| Formula | Space group | Case | Functional | Remark | Result |
|---|---|---|---|---|---|
| hexagonal BBa3O3P | P6_3/mmc | - | Boltzmann equation in r2SCAN | - | share of the lattice thermal conductivity that is tunnelling between modes in r2SCAN at 300 K 8.70 %; ratio of the best direction's lattice thermal conductivity to the worst's at 300 K by the Boltzmann equation in r2SCAN 1.20; lattice thermal conductivity in its worst direction at 300 K by the Boltzmann equation in r2SCAN 1.53 W/(m K); mean width of the phonons, as a share of their frequency, in r2SCAN at 300 K 4.3 %; mean lattice thermal conductivity at 300 K by the Boltzmann equation in r2SCAN 1.73 W/(m K) |
| monoclinic BSSe2Tl3 | P2_1/m | (100) facet | r2SCAN+rVV10 | - | surface energy 0.31 J/m² |
| hexagonal Cu3SiSr4 | P-6m2 | - | r2SCAN+rVV10 | - | magnetic moment 0.00 μB per atom |
| orthorhombic PdTiZr | Amm2 | - | r2SCAN | the magnetic order is undecided | largest atomic moment 0.37 μB; magnetisation 0.06 T; size of the spin polarisation at Fermi level 2 %; lead of parallel spins over the best other order 1 meV per magnetic atom |